First-principles data

| Formula | System | Functional | Remark | Result |
|---|---|---|---|---|
| clean GaN(10-10) surface with an adsorbed Bi_2 cluster | most stable structure located, not reacted with the substrate | r2SCAN+rVV10 | this method missed its lab check | Eb/n relative to isolated adatoms (positive = attractive) 0.66 eV; energy cost of splitting off one atom as an isolated adatom 1.31 eV; average binding energy per atom of the supported cluster, free-atom reference (positive = bound) 2.76 eV |
| Zn_4 cluster on α-cristobalite SiO2(101) (2.4 OSiMe3/nm², 2.4 OH/nm²) | most stable structure located, not reacted with the substrate | r2SCAN+rVV10 | this method missed its lab check; an atom lies within the surface; includes the cost of raising sunken adatoms to the surface | Eb/n relative to isolated adatoms (positive = attractive) 0.22 eV |
| clean RuAl(110) surface with an adsorbed Mn_6 cluster | most stable structure located, not reacted with the substrate | RPBE | the same calculation in r2SCAN+rVV10 missed its lab check | Eb/n relative to isolated adatoms (positive = attractive) 0.14 eV; energy cost of splitting off one atom as an isolated adatom 0.19 eV; average binding energy per atom of the supported cluster, free-atom reference (positive = bound) 3.10 eV; E_3 + E_3 − EN (adsorbed clusters, N the total number of atoms) 0.28 eV |
| Re_n (n = 2) on bare rutile-phase TiO2(110) | most stable structure located, not reacted with the substrate | HSE06+D3(BJ)//r2SCAN+rVV10 | the same calculation in r2SCAN+rVV10 missed its lab check; rests on an intact structure that is metastable against reacting with the surface; the program warned about an electronic state; depends on the slab's thickness | Eb/n relative to isolated adatoms (positive = attractive) 1.93 eV; energy cost of splitting off one atom as an isolated adatom 3.87 eV |
| cluster of 3 Ti atoms on Ag(111) | most stable structure located, not reacted with the substrate | DFT (PBEsol) | the same calculation in r2SCAN+rVV10 missed its lab check | Eb/n relative to isolated adatoms (positive = attractive) 1.07 eV; energy cost of splitting off one atom as an isolated adatom 1.72 eV; energy per atom relative to the bulk metal 1.66 eV; average binding energy per atom of the supported cluster, free-atom reference (positive = bound) 4.16 eV |
| clean α-MoO3(010) surface with an adsorbed Co_2 cluster | most stable structure located, not reacted with the substrate | DFT (PBEsol) | the same calculation in r2SCAN+rVV10 missed its lab check; an atom lies within the surface; may include a change of the surface itself; includes the cost of raising sunken adatoms to the surface; a cluster changed between flat and heaped in this method; the flat form isn't level | Eb/n relative to isolated adatoms (positive = attractive) -0.46 eV; energy cost of splitting off one atom as an isolated adatom -0.92 eV |
| a 5-atom Pt cluster on bare wurtzite ZnO(10-10) | lowest form found, unreacted with the surface | DFT (PBEsol) | the same calculation in r2SCAN+rVV10 missed its lab check; the intact adatom is only metastable | Eb/n relative to isolated adatoms (positive = attractive) 1.54 eV |
| a 3-atom Re cluster on bare WC(0001), ending in W | lowest form found, unreacted with the surface | r2SCAN+rVV10 | this method missed its lab check | Eb/n relative to isolated adatoms (positive = attractive) 0.21 eV; energy cost of splitting off one atom as an isolated adatom 0.68 eV; energy per atom relative to the bulk metal 1.48 eV; average binding energy per atom of the supported cluster, free-atom reference (positive = bound) 6.48 eV |
| a 6-atom Pt cluster on bare RuO2(110) | lowest form found, unreacted with the surface | RPBE | the same calculation in r2SCAN+rVV10 missed its lab check; the slab's magnetism may be an artefact | Eb/n relative to isolated adatoms (positive = attractive) 1.21 eV; energy cost of splitting off one atom as an isolated adatom 1.33 eV; energy per atom relative to the bulk metal 1.01 eV; average binding energy per atom of the supported cluster, free-atom reference (positive = bound) 3.81 eV; E_4 + E_2 − EN (adsorbed clusters, N the total number of atoms) 1.98 eV; E_3 + E_3 − EN (adsorbed clusters, N the total number of atoms) 2.60 eV |
| supported Ti_3 cluster on bare c-TaN(100) with a distorted substrate | most stable structure located, not reacted with the substrate | RPBE | the same calculation in r2SCAN+rVV10 missed its lab check; the intact adatom is only metastable; rests on an intact structure that is metastable against reacting with the surface; a soft, vacancy-free slab, unlike the real crystal | Eb/n relative to isolated adatoms (positive = attractive) 0.32 eV; energy cost of splitting off one atom as an isolated adatom 0.63 eV |
| Ta_2/ML-MoTe2 (ML = monolayer) | most stable structure located, not reacted with the substrate | rev-vdW-DF2 | the same calculation in r2SCAN+rVV10 missed its lab check; rests on an intact structure that is metastable against reacting with the surface; a cluster changed between flat and heaped in this method; the heaped form may be barely stable, or a saddle | Eb/n relative to isolated adatoms (positive = attractive) 1.46 eV; energy cost of splitting off one atom as an isolated adatom 2.93 eV |
| clean TiC(100) surface with an adsorbed Pd_2 cluster | most stable structure located, not reacted with the substrate | r2SCAN+rVV10 | this method missed its lab check | Eb/n relative to isolated adatoms (positive = attractive) 0.21 eV; energy cost of splitting off one atom as an isolated adatom 0.43 eV; average binding energy per atom of the supported cluster, free-atom reference (positive = bound) 3.74 eV |
| a 6-atom Bi cluster on Pt(111) | lowest form found, unreacted with the surface | r2SCAN+rVV10 | this method missed its lab check; a larger cell may hold a lower, longer shape; the program warned about an electronic state | Eb/n relative to isolated adatoms (positive = attractive) -0.59 eV; energy cost of splitting off one atom as an isolated adatom -1.20 eV; average binding energy per atom of the supported cluster, free-atom reference (positive = bound) 4.03 eV; E_4 + E_2 − EN (adsorbed clusters, N the total number of atoms) -1.65 eV; E_3 + E_3 − EN (adsorbed clusters, N the total number of atoms) -1.41 eV |
| a 4-atom Mg cluster on bare MgO(100) | lowest form found, unreacted with the surface | HSE06+D3(BJ)//r2SCAN+rVV10 | the same calculation in r2SCAN+rVV10 missed its lab check; a larger cell may hold a lower, longer shape | Eb/n relative to isolated adatoms (positive = attractive) 0.22 eV; average binding energy per atom of the supported cluster, free-atom reference (positive = bound) 0.84 eV; E_2 + E_2 − EN (adsorbed clusters, N the total number of atoms) 0.78 eV |
| 3-atom Mn nanocluster on a single-layer 1T-SnS2 nanosheet | lowest-energy isomer located, incl. any surface reaction | DFT (PBEsol) | the same calculation in r2SCAN+rVV10 missed its lab check; it reacts with the surface, and a lower structure may well be missing | Eb/n relative to isolated adatoms (positive = attractive) 0.39 eV; average binding energy per atom of the supported cluster, free-atom reference (positive = bound) 4.31 eV |
| clean ZrN(100) surface with an adsorbed Fe_5 cluster | most stable structure located, not reacted with the substrate | r2SCAN+rVV10 | this method missed its lab check | Eb/n relative to isolated adatoms (positive = attractive) 0.55 eV; energy cost of splitting off one atom as an isolated adatom 0.96 eV; energy per atom relative to the bulk metal 1.22 eV; average binding energy per atom of the supported cluster, free-atom reference (positive = bound) 3.67 eV; E_3 + E_2 − EN (adsorbed clusters, N the total number of atoms) 2.03 eV |